Crystal & Symmetry & System & Theory & Remark & Result \\
\hline
CoIr$_{2}$Mo & Cmcm, #63 & V$_\text{Co}^{0}$ center, 32-atom cell & PBEsol & - & DOS within ~0.4 eV of E$_{F}$ 0.809 states/eV per atom \\
Au$_{2}$Ti & I4/mmm, #139 & Li$_\text{Au}$ center, 1 in 18 & PBEsol & - & DOS within ~0.4 eV of E$_{F}$ 0.716 states/eV per atom; spin polarization near the Fermi level 20.50 %; total spin moment m$_{s}$ of the cell 2.932 Bohr magnetons; largest local spin magnetic moment μ$_{spin}$ 0.284 Bohr magnetons \\
NaAuSe2 & P21/c & (010) surface, 16.7 Å film & r2SCAN & - & conduction band minimum below the vacuum level 4.74 eV \\
CuAg$_{2}$PO$_{4}$ & P1, #1 & V$_\text{Ag}^{0}$ center (5-fold site), 32-atom cell, from the pure elements & MACE-MPA-0 (machine-learned potential) & - & formation enthalpy -0.23 eV \\
delta′-NbN & P63/mmc & Zn substituting for Nb, 1 in 18 & r2SCAN & - & DOS within ~0.4 eV of E$_{F}$ 0.251 states/eV per atom \\
Ag$_{2}$CaS$_{2}$ & P$\bar{3}$m1, #164 & (11$\bar{2}$0) surface plane, 10.3 Å film & TM & doubtful: it includes the strain energy of another functional's geometry & surface energy γ 0.77 J/m2 \\
ZnCoIr$_{2}$ & - & (110)-oriented film, about 8 Å thick & N12 & - & DOS within ~0.2 eV of E$_{F}$ 1.252 states/eV per atom; spin polarization near the Fermi level -27.88 %; largest local spin magnetic moment μ$_{spin}$ 1.331 Bohr magnetons \\
ThNiSi & I41md & - & PBEsol & - & volume 18.9 Å3/atom \\
LaRhGa & P63/mmc & - & AM05 & - & DOS within ~0.4 eV of E$_{F}$ 0.763 states/eV per atom \\
W$_{3}$Cr$_{3}$B$_{8}$ & P$\bar{1}$, #2 & - & r2SCAN & doubtful & energy of mixing ΔE$_{mix}$ (reference states: Cr$_{3}$B$_{4}$ and W$_{3}$B$_{4}$, both in space group Immm) -25.16 meV atom⁻¹ \\
CuAu$_{3}$ & Pmmn, #59 & (100) surface plane, 11.6 Å film & HSE06 & doubtful & DOS within ~0.2 eV of E$_{F}$ 0.245 states/eV per atom \\
AlV$_{2}$N & P6$_{3}$/mmc, #194 & Al$_\text{V}^{0}$ center, 32-atom cell, from the pure elements & HSE06 & doubtful: it includes the strain energy of another functional's geometry & formation enthalpy 1.28 eV \\